Simulation summary

formula; method; remark; minimum energy thermochemically required for the reaction at 0 K [eV]
gas-phase dissociative ionization e⁻ + InMe(NiPr2) → InMe + NiPr2⁺ (rearranged) + 2 e⁻; B2GP-PLYP-D3(BJ)//ωB97X-D3(BJ); not checked against measurements; 6.13
gas-phase dissociative ionization e⁻ + HfCp(OMe) → HfCp + OCH3⁺ (rearranged) + 2 e⁻; B2GP-PLYP-D3(BJ)//ωB97X-D3(BJ); "not checked against measurements; spin-contaminated"; 12.56
electron-impact fragmentation of Ir(C2H4)2 gas into the anion Ir(C2H4)⁻ and the cation C2H4⁺; CCSD(T)//ωB97X-D3(BJ); "not checked against measurements; a ground state's spin is unsure"; 11.77
BClI⁻ formation by electron attachment to gas-phase BClI2 with loss of a neutral iodine atom; PBE0-D3(BJ)//ωB97X-D3(BJ); not checked against measurements; 1.86